DFT results

Sc3As2 (Pnma), (010) surface, 7.7 Å film
functional: r²SCAN
mean distance to the nearest neighbour: 2.689 Å
distance between the film's outermost nuclei: 6.104 Å
shortest distance between two atoms: 2.652 Å

Cs2Li3Br5 (C2/m, monoclinic), (010) surface plane, 6.5 Å film
functional: HSE
mean distance to the nearest neighbour: 2.680 Å
distance between the film's outermost nuclei: 4.771 Å
shortest distance between two atoms: 2.378 Å

CdHg2Zn2Se5 (R3m, rhombohedral), (11-20) surface plane, 6.3 Å film
functional: HSE
mean distance to the nearest neighbour: 2.515 Å
distance between the film's outermost nuclei: 4.745 Å
shortest distance between two atoms: 2.400 Å

ScFeGe (I4/mmm, tetragonal), (100) surface plane, 7.8 Å film
functional: GGA-PBEsol
mean distance to the nearest neighbour: 2.454 Å
distance between the film's outermost nuclei: 5.857 Å
shortest distance between two atoms: 2.365 Å

Ti3MoRh (Cmcm, orthorhombic), (001) surface plane, 4.4 Å film
functional: r²SCAN
mean distance to the nearest neighbour: 2.471 Å
distance between the film's outermost nuclei: 2.056 Å
shortest distance between two atoms: 2.428 Å

Mn8N (Fm-3m, cubic), (111) surface plane, 4.1 Å film
functional: GGA-PBEsol
remark: doubtful
mean distance to the nearest neighbour: 1.944 Å
distance between the film's outermost nuclei: 1.912 Å
shortest distance between two atoms: 1.836 Å

YbCuAs2 (P4/nmm, tetragonal), (100) surface plane, 9.7 Å film
functional: r²SCAN
mean distance to the nearest neighbour: 2.592 Å
distance between the film's outermost nuclei: 8.211 Å
shortest distance between two atoms: 2.281 Å

Ba2AuP (R3m, rhombohedral), (11-20) surface plane, 4.6 Å film
functional: HSE
mean distance to the nearest neighbour: 3.031 Å
distance between the film's outermost nuclei: 2.055 Å
shortest distance between two atoms: 2.963 Å

ScSeS (C2/m, monoclinic), (001) surface plane, 15.1 Å film
functional: HSE
mean distance to the nearest neighbour: 2.460 Å
distance between the film's outermost nuclei: 13.18 Å
shortest distance between two atoms: 2.355 Å

W3Cr2 (P4/mmm), (110) surface, 4.3 Å film
functional: r²SCAN
mean distance to the nearest neighbour: 2.447 Å
distance between the film's outermost nuclei: 2.099 Å
shortest distance between two atoms: 2.416 Å

SnBiSe3 (P2_1/m, monoclinic), (010) surface plane, 4.0 Å film
functional: r²SCAN
mean distance to the nearest neighbour: 2.625 Å
distance between the film's outermost nuclei: 2.841 Å
shortest distance between two atoms: 2.595 Å

beta-TeI (C2/m), sheet, 1 layer
functional: r²SCAN+D3(BJ)
mean distance to the nearest neighbour: 2.902 Å
height between the outermost atoms: 5.994 Å
lattice constant a: 4.202 Å
lattice constant b: 18.83 Å